Calculated properties

non-crystalline In–Ga–Zn oxide with [In]:[Ga]:[Zn] = 5:1:6, In atom (bonded to 5 O; 2.94 Å from the defect) at interstitial H (charge -1; as a hydroxyl; nearest metals In at 2.2 Å, Zn at 2.4 Å, Zn at 2.5 Å, In at 2.5 Å and In at 2.9 Å) | HSE06 on r2SCAN geometries (remark: such values missed their lab check, which had only other elements; a learned potential made the glass; metals trap two of the electrons, and in HSE06 such forms are almost never as stable as charge +1; includes a lasting rearrangement of the glass) | ¹¹⁵In quadrupolar coupling constant C_Q: -128 MHz
rock salt Ga0.75Sc0.25N with Al on 50% of the cation sites, stress-free, one quasi-random Al24Sc12Ga12N48 cell | r2SCAN+rVV10 (remark: this method missed its lab check) | energy difference from the wurtzite phase, E − E_wurtzite: 279.6 meV per formula unit
AlOs (No. 221), C_i diffusion, C surrounded by 2 Os and 2 Al at the rate-determining saddle point for three-dimensional diffusion | r2SCAN meta-GGA | lower vibrational energy ħω of C perpendicular to the migration path (host atoms fixed): 70 meV | higher vibrational energy ħω of C perpendicular to the migration path (host atoms fixed): 120 meV
reaction MoOF4(g) + 19/9 CH3CH(CH3)OH(g) → Mo(s) + 2 CH3C(CH3)O(g) + 1/3 CO2(g) + 4/9 H2O(g) + 4 HF(g) | optB88-vdW//rev-vdW-DF2 (remark: this method missed its lab check, putting depositions too far uphill) | electronic reaction energy ΔEr: 3.42 eV | reaction free energy at 200 °C with each gas at 1 bar: 0.59 eV | reaction free energy at 300 °C with each gas at 1 bar: 0.05 eV | reaction free energy at 400 °C with each gas at 1 bar: -0.49 eV
clean AlAs(110), band of the bend of AsH bonded to Al and C (the higher in wavenumber of 2 such; one mode per cell) at the reacting site after the step AsH2C(CH3)3(g) → AsHC(CH3)3* + H* (at two bonded surface atoms (bare Al and bare As)), lateral cell size 1.4 nm² | rev-vdW-DF2 (remark: not checked against measurements; the product may have lower forms) | IIR per cell (E ⊥ surface): 4.5 km/mol
metallic silver (No. 225), substrate-free layer, 1.16 nm thick, parallel to the (110) plane, 8 monolayers, 300 K, transport along [001] | PBEsol + non-self-consistent spin-orbit coupling on rescaled r2SCAN geometries (remark: not checked against measurements) | conductance per unit width in the ballistic limit: 11.1 G₀/nm | ballistic conductance normalised to cross-sectional area: 0.748 ×10¹⁵ S/m² | ballistic conductance per area normalized to the bulk value: 0.860 | conductivity relative to bulk at the same constant relaxation time: 0.708
glassy InGaZnO4, Ga atom (neighbours O at 1.84, 1.84 and 1.86 Å; nearest metal Zn at 2.80 Å; 1.63 Å from the defect) with the most spin in its sphere at an O vacancy (charge +1; the missing O was bonded to 2 Ga and 2 Zn; nearest metals Ga at 1.6 Å, Zn at 1.9 Å, Zn at 2.4 Å, Ga at 2.4 Å and Zn at 3.5 Å) | HSE06 on r2SCAN geometries (remark: a learned potential made the glass; this form is never the stable one in HSE06) | atomic s spin population ρs in the PAW sphere: 0.063 electrons | p-orbital spin population in the atom's PAW sphere: 0.094 electrons | l = 2 spin population in the atom's PAW augmentation sphere: 0.014 electrons
adsorbate-free (111) surface of CoSi2 with Si/Co/Si as its top three atomic layers, surface Co atom (bonded to 7 Si, and to Ti of the adsorbate; 0.6 Å below the adsorbate-free surface's top heavy atom) beside intact adsorbed Ti(NMe2)4, areal coverage of 0.91 per square nanometer | RPBE ΔSCF on r2SCAN+rVV10 geometries (remark: its lab check passed, but had no case like this) | Co 2p3/2 binding energy shift relative to the substrate peak: -0.19 eV